r²SCAN+rVV10 predicts that perovskite SrTiO3 with 2 La for Sr and 2 Ga for Ti in 8 formula units (one quasi-random cell, stress-free, space group Amm2) (remark: not checked against measurements; its symmetry isn't settled) has a fractional contribution of oxygen to the valence band edge of 0.97 and a CBM Ti fraction of 0.95.
r²SCAN+rVV10 predicts that perovskite SrHfO₃ with 1 Hf replaced by Mg and 2 Sr by La in a supercell of 8 formula units (lowest-energy config. found, stress σ = 0, s.g. P1) (remark: not checked against measurements) has a fractional contribution of oxygen to the valence band edge of 0.93, a CBM Hf fraction of 0.69, a CBM La fraction of 0.19, a CBM O fraction of 0.07 and a CBM Sr fraction of 0.05.
r²SCAN+rVV10 gives Ga-doped rutile TiO₂ with 2 Ga replacing Ti and 1 O vacancy per 8 formula units (coherent epitaxial (110) film on RuO₂, most stable of the arrangements tested, P1 structure) (remark: not checked against measurements; for one orientation of the dopants) a fractional contribution of oxygen to the valence band edge of 0.99, a CBM Ti fraction of 0.86, a CBM Ga fraction of 0.07 and a CBM O fraction of 0.07.
r²SCAN+rVV10 gives rutile TiO₂ (epitaxial (111) film fully strained on RhO₂, C2/m phase) (remark: not checked against measurements; its symmetry isn't settled) a fractional contribution of oxygen to the valence band edge of 0.99 and a CBM Ti fraction of 0.96.
r²SCAN+rVV10 gives Be-doped rutile TiO₂ with 1 Be replacing Ti and 1 O vacancy per 16 formula units (lowest-energy config. found, stress σ = 0, s.g. P1) (remark: not checked against measurements; the rutile cell is partly reconstructed; the rutile cell can't hold a distortion that may lower it) a fractional contribution of oxygen to the valence band edge of 0.97, a CBM Ti fraction of 0.95 and a CBM O fraction of 0.05.
r²SCAN+rVV10 gives rutile TiO2 with 1 Ba for Ti and 2 Ta for Ti in 8 formula units (lowest arrangement found, stress-free, space group Cm) (remark: not checked against measurements; the rutile cell is probably only metastable; the rutile cell is partly reconstructed) a fractional contribution of oxygen to the valence band edge of 0.96, a CBM Ti fraction of 0.84, a CBM Ta fraction of 0.10 and a CBM O fraction of 0.06.
r²SCAN+rVV10 gives rock-salt MgO with 2 Be for Mg in 16 formula units (one quasi-random cell, (001) film at -2% biaxial strain, space group P1) (remark: not checked against measurements) a fractional contribution of oxygen to the valence band edge of 0.97, a CBM O fraction of 0.50, a CBM Mg fraction of 0.38 and a CBM Be fraction of 0.12.
r²SCAN+rVV10 predicts that a (111)-oriented SrTiO₃/SrZrO₃ perovskite superlattice ((m, n) = (1, 3) cation layers, stress σ = 0, space group P21/c) (remark: not checked against measurements) has a fractional contribution of oxygen to the valence band edge of 0.96, a CBM Ti fraction of 0.70, a CBM Zr fraction of 0.20 and a CBM O fraction of 0.06.
r²SCAN+rVV10 gives the anatase phase of TiO₂ ((112) epilayer with -0.5% biaxial strain, sp. gr. C2/c) (remark: not checked against measurements) a fractional contribution of oxygen to the valence band edge of 0.97 and a CBM Ti fraction of 0.98.
r²SCAN+rVV10 gives rutile TiO2 with 2 La for Ti and 1 W for Ti in 8 formula units (lowest arrangement found, stress-free, space group P1) (remark: not checked against measurements; the rutile cell is partly reconstructed) a fractional contribution of oxygen to the valence band edge of 0.97, a CBM Ti fraction of 0.54, a CBM W fraction of 0.32 and a CBM O fraction of 0.12.
r²SCAN+rVV10 gives anatase-type TiO₂ with Zr occupying 1 of the Ti sites in 8 formula units (P-42m, stress-free) (remark: not checked against measurements) a fractional contribution of oxygen to the valence band edge of 0.97 and a CBM Ti fraction of 0.97.
r²SCAN+rVV10 gives TiO₂ (anatase, 12 f.u.) with Ti partially replaced by 4 Mg and 8 Ta (minimum-energy configuration among those examined, no residual stress, sp. gr. P-1) (remark: not checked against measurements) a fractional contribution of oxygen to the valence band edge of 0.95, a fractional contribution of tantalum to the valence band edge of 0.05, a CBM Ta fraction of 0.84 and a CBM O fraction of 0.15.
r²SCAN+rVV10 gives La/Al co-substituted Sr₄Ti₃O₁₀ (Ruddlesden-Popper phase, 2 La replacing Sr and 2 Al replacing Ti in 2 f.u.) (lowest-energy config. found, stress σ = 0, s.g. C2) (remark: not checked against measurements) a fractional contribution of oxygen to the valence band edge of 0.97 and a CBM Ti fraction of 0.95.
r²SCAN+rVV10 gives anatase TiO2 ((001) film strained 50% of the way to the lattice of CaRuO3, space group I41/amd) (remark: not checked against measurements) a fractional contribution of oxygen to the valence band edge of 0.97 and a CBM Ti fraction of 0.98.
r²SCAN+rVV10 gives perovskite BaTiO3 ((111) film at +2% biaxial strain, space group Cm) (remark: not checked against measurements) a fractional contribution of oxygen to the valence band edge of 0.99, a CBM Ti fraction of 0.86 and a CBM O fraction of 0.12.
r²SCAN+rVV10 predicts that perovskite-phase SrTiO₃ with Hf occupying 1 of the Ti sites in 4 formula units ((001) epilayer with +2% biaxial strain, sp. gr. P1) (remark: not checked against measurements; for one orientation of the dopants) has a fractional contribution of oxygen to the valence band edge of 0.97, a CBM Ti fraction of 0.84, a CBM Hf fraction of 0.07 and a CBM O fraction of 0.06.
r²SCAN+rVV10 gives perovskite-phase CaTiO₃ with Hf occupying 6 of the Ti sites in 8 formula units (single stress-free SQS cell, P1) (remark: not checked against measurements) a fractional contribution of oxygen to the valence band edge of 0.94, a fractional contribution of hafnium to the valence band edge of 0.05, a CBM Ti fraction of 0.78, a CBM O fraction of 0.11 and a CBM Hf fraction of 0.09.
r²SCAN+rVV10 predicts that rutile-type TiO₂ with 1 Nd on the Ti sublattice and 1 F on the O sublattice per 8-formula-unit cell (lowest-energy config. found, stress σ = 0, s.g. P1) (remark: not checked against measurements; the rutile cell is partly reconstructed; 4f levels left out) has a fractional contribution of oxygen to the valence band edge of 0.96, a CBM Ti fraction of 0.94 and a CBM O fraction of 0.05.
r²SCAN+rVV10 predicts that perovskite SrTiO3 with 1 In for Ti and 1 Nb for Ti in 4 formula units (lowest arrangement found, stress-free, space group P1) (remark: not checked against measurements) has a fractional contribution of oxygen to the valence band edge of 0.98, a CBM Ti fraction of 0.90 and a CBM O fraction of 0.07.
r²SCAN+rVV10 gives rutile TiO2 with 1 Ga for Ti and 1 V for Ti in 8 formula units (lowest arrangement found, stress-free, space group P1) (remark: not checked against measurements) a fractional contribution of oxygen to the valence band edge of 0.98, a CBM V fraction of 0.56, a CBM Ti fraction of 0.29 and a CBM O fraction of 0.15.
r²SCAN+rVV10 gives perovskite GdAlO3 (stress-free, space group Pnma) (remark: not checked against measurements; 4f levels left out) a fractional contribution of oxygen to the valence band edge of 0.91, a fractional contribution of gadolinium to the valence band edge of 0.08, a CBM Gd fraction of 0.83 and a CBM O fraction of 0.17.
r²SCAN+rVV10 predicts that a (001)-oriented rock-salt MgO/CaO superlattice ((m, n) = (3, 1) cation layers, stress σ = 0, space group P4/mmm) (remark: not checked against measurements) has a fractional contribution of oxygen to the valence band edge of 0.97, a CBM Mg fraction of 0.45, a CBM O fraction of 0.43 and a CBM Ca fraction of 0.12.
r²SCAN+rVV10 predicts that perovskite SrTiO3 with 2 N for O and 1 O vacancy in 4 formula units (lowest arrangement found, stress-free, space group P1) (remark: not checked against measurements) has a fractional contribution of oxygen to the valence band edge of 0.56, a fractional contribution of nitrogen to the valence band edge of 0.34, a fractional contribution of titanium to the valence band edge of 0.06 and a CBM Ti fraction of 0.94.
r²SCAN+rVV10 predicts that perovskite SrTiO3 with 1 Zr for Ti in 4 formula units ((001) film at +2% biaxial strain, space group P1) (remark: not checked against measurements; for one orientation of the dopants) has a fractional contribution of oxygen to the valence band edge of 0.97, a CBM Ti fraction of 0.83, a CBM Zr fraction of 0.08 and a CBM O fraction of 0.06.
r²SCAN+rVV10 gives Ba-substituted rocksalt MgO (1 Ba_Mg per 16-f.u. cell) (stress-free, space group Im-3m) (remark: not checked against measurements) a fractional contribution of oxygen to the valence band edge of 0.85, a fractional contribution of barium to the valence band edge of 0.11, a CBM Mg fraction of 0.51 and a CBM O fraction of 0.48.
r²SCAN+rVV10 predicts that (Al, Ta) co-doped rutile TiO₂ with 1 Al and 1 Ta on Ti sites in 8 formula units (IrO₂-clamped (110) epitaxial film, most stable arrangement identified, space group Cm) (remark: not checked against measurements; for one orientation of the dopants) has a fractional contribution of oxygen to the valence band edge of 1, a CBM Ti fraction of 0.90 and a CBM O fraction of 0.06.
r²SCAN+rVV10 predicts that perovskite SrTiO3 with 1 Zn for Ti and 2 Nb for Ti in 4 formula units (lowest arrangement found, stress-free, space group P1) (remark: not checked against measurements) has a fractional contribution of oxygen to the valence band edge of 0.71, a fractional contribution of zinc to the valence band edge of 0.25, a CBM Ti fraction of 0.52, a CBM Nb fraction of 0.36 and a CBM O fraction of 0.10.
r²SCAN+rVV10 gives the Ruddlesden-Popper form of Ca₃Ti₂O₇ ((001) film at -2% biaxial strain, space group Cmc21) (remark: not checked against measurements) a fractional contribution of oxygen to the valence band edge of 0.95 and a CBM Ti fraction of 0.94.
r²SCAN+rVV10 predicts that rutile-structured TiO₂ with 1 strontium substituted for titanium and 2 interstitially incorporated hydrogen per 8 formula units (minimum-energy configuration among those examined, no residual stress, sp. gr. Cm) (remark: not checked against measurements; the rutile cell is partly reconstructed) has a fractional contribution of oxygen to the valence band edge of 0.98 and a CBM Ti fraction of 0.96.
r²SCAN+rVV10 gives the 8-formula-unit anatase TiO₂ cell containing 1 substitutional Bi_Ti and 1 interstitial H_i (lowest-energy config. found, stress σ = 0, s.g. P1) (remark: not checked against measurements) a fractional contribution of oxygen to the valence band edge of 0.77, a fractional contribution of bismuth to the valence band edge of 0.18, a fractional contribution of titanium to the valence band edge of 0.05 and a CBM Ti fraction of 0.97.
r²SCAN+rVV10 gives a TiO₂/SiO₂ superlattice (rutile phase, (100) stacking) (1 and 1 cation planes in turn, stress-free, space group Cmmm) (remark: not checked against measurements) a fractional contribution of oxygen to the valence band edge of 0.99, a CBM Ti fraction of 0.83, a CBM O fraction of 0.10 and a CBM Si fraction of 0.06.
r²SCAN+rVV10 predicts that the perovskite polymorph of BaSnO₃ ((001) epilayer with -1% biaxial strain, sp. gr. P4/mmm) (remark: not checked against measurements; functionals give different space groups) has a fractional contribution of oxygen to the valence band edge of 0.99, a CBM Sn fraction of 0.70 and a CBM O fraction of 0.29.